the reaction Mo(N(CH3)2)4* + H* → Mo(N(CH3)2)3* + HN(CH3)2* on Mo(110) was studied in r2SCAN+rVV10//rev-vdW-DF2 (remark: the same calculation in rev-vdW-DF2 missed its lab check), where its activation barrier from the separately adsorbed reactants equals 1.47 eV.